DFT results

HSE06 predicts that interstitial H near the interface of Si4O5N2 on Si(001) (0.9 Å into the Si from interface 1, bonded to 1 N at charge +1, bonded to 1 Si at charge -1) (remark: one site in one model; shallow levels aren't counted; its depth differs with its charge) has an energetically favored charge state with EF at the VBM of silicon of 1 e and an equilibrium charge state at EF = EC in Si of -1 e. TASK predicts that interstitial H near the Si(110)/SiO2 interface (3.4 Å into the Si from interface 2, bonded to 2 Si at charge +1, bonded to 1 Si at charge -1) (remark: one site in one model; shallow levels aren't counted; its depth differs with its charge) has an energetically favored charge state with EF at the VBM of silicon of 1 e and an equilibrium charge state at EF = EC in Si of -1 e.